Calculated properties

PBEsol gives the band of the antisymmetric C-H stretch of CH3 bonded to Al (4 modes per cell) at the reacting site after the step Si-H* + AlMe3 → Si-AlMe2* + CH4 on 2×1-reconstructed (100) face of silicon with one hydrogen atom chemisorbed on every dimer atom (lateral cell size 1.2 nm²) (remark: the product may have lower forms) a harmonic band position averaged over modes with intensities as weights of 3025 cm⁻¹.